With r2SCAN+rVV10, we obtain for zinc-blende AlAs in F-43m a theoretical density of 3.73 g cm⁻³ and a cohesive energy of 4.01 eV per atom. Experimentally, it has a density of 3.76 g/cm³ (zincblende, calculated from lattice parameter) and a cohesive energy of 178 kcal/mol, or 3.86 eV per atom (four-coordinate structure).